Calculated properties

Q: What does r²SCAN+rVV10 give for the (20-3) surface of NaCa3AlAs2Se2 (space group P2_1/c)?
A: The E_surf is 0.55 J m-2.

Q: What does r²SCAN+rVV10 give for the (100) surface of Li7CuGa8S16 (space group P-4) (alternative termination)?
A: The E_surf is 0.70 J m-2.